Calculated properties

Within r2SCAN+rVV10, a cluster of 4 platinum atoms on a bare (10$\bar{1}$0)-oriented wurtzite ZnO substrate (remark: this method missed its lab check; reactions weren't searched for, so a lower one may exist) is found to have an energy difference E(surface bonds broken) − E(lowest intact form) of -0.21 eV.